{"compound": "amorphous In-Ga-Zn oxide (In:Ga:Zn = 2:1:3)", "system": "O atom (bonded to 1 In and 3 Zn; 3.57 Å from the defect) at an O vacancy (charge +2; the missing O was bonded to 1 In, 1 Ga and 2 Zn; nearest metals Zn at 2.1 Å, Zn at 2.1 Å, In at 2.4 Å, Ga at 2.6 Å and In at 3.0 Å)", "method": "r2SCAN", "remark": "not checked against measurements; a learned potential made the glass; without the cell's charged background, about 0.2 eV higher per unit of positive charge; with the core hole its sign may differ", "O 1s binding energy shift in the initial-state approximation, relative to the O mean in the pristine film [eV]": 0.15, "initial-state oxygen 1s core-electron binding energy minus that of the same atom without the defect [eV]": 0.01}
{"compound": "aminated monoclinic HfO2(001), with 3.8 bridging NH2 and 3.8 bridging OH per nm²", "system": "C atom (in C5H7O2; bonded to O and 2 C; one of 2 alike) of reacted acetylacetone (enol) (split into C5H7O2 (on Hf) and H (on N)), coverage 0.95 per nm²", "method": "r²SCAN ΔSCF on r²SCAN+rVV10 geometries", "remark": "not checked against measurements; the surface is metastable, as it has a lower form; other products may be lower; less sure, as electrons probably drifted into a level that the hole pulls down", "ΔE_b(C 1s) relative to the C site in an isolated Hacac molecule bonded to O and 2 C (non-H neighbors at 1.25, 1.43 and 1.50 Å) [eV]": -0.99, "final-state (screening) part of the C 1s shift (relative to C bonded to O and 2 C in gaseous Hacac, 1.25, 1.43 and 1.50 Å from its heavy neighbours) [eV]": -1.68}